DFT results

1. Mn₂ZrSe₆ (P3̄m1, #164): r²SCAN+rVV10 (remark: the magnetic order is undecided) largest atomic moment 3.39 μB, magnetisation 0.35 T, size of the spin polarisation at Fermi level 79 %, lead of parallel spins over the best other order 0.0 meV per magnetic atom
2. KSr₂₃Ni₂₄O₇₂ (Cm, #8), no spin: r²SCAN+U formation energy -1.83 eV per atom
3. FeRh6B3 (Cm): r2SCAN formation energy -0.29 eV per atom
4. Dy₄Cd (I4/mmm, #139): PBEsol (remark: 4f moments left out) net magnetic moment 0.00 μB per atom